First-principles data

Q: What does MS-B86bl give for hexagonal Ag3AlB8 [P6/mmm]?
A: The V/N is 10.0 Å^3/atom.

Task: estimate the HISS result for XA-type Fe2CoSi (+0.75% (001) biaxial strain) (remark: doubtful: the run may have ended in a false, metastable or unconverged electronic or spin state; without LO-TO splitting).
Answer: highest optical phonon frequency at Γ 308 cm-1

Task: estimate the hybrid DFT (HSE06) result for rhombohedral Pb3Ge2Se2Te3 [R3m] (cell parameters taken from Pb3Sn2Se2Te3).
Answer: calculated E_gap 1.22 eV

Q: What does revTPSS give for trigonal TiSnTaSe6 [P3m1] (-2% (10-10) biaxial strain)?
A: The calculated E_gap is 0.00 eV.